Simulation summary

compound & system & theory & remark & initial-state oxygen 1s core-electron binding energy minus its mean value in the film without defects [eV] & change in the atom's initial-state O 1s binding energy on introducing the defect [eV] \\
\hline
non-crystalline InGaZnO$_{4}$ formed by cooling at 270 kelvin per picosecond & O atom (bonded to 2 Ga and 2 Zn; 2.46 Å from the defect) at interstitial H (charge -1; as H on metal; nearest metals Zn at 1.7 Å, In at 1.9 Å, Zn at 2.6 Å, Ga at 2.8 Å and Ga at 3.0 Å) & DFT-r2SCAN & not checked against measurements; a learned potential made the glass; usually not the lowest form at this charge; without the cell's charged background, about 0.2 eV higher per unit of positive charge; with the core hole its sign may differ & 0.17 & -0.34 \\